At the r²SCAN level, Ta3NbW2Mo2 (Pmm2) shows a ρ(300 K) of 6 μΩ-cm.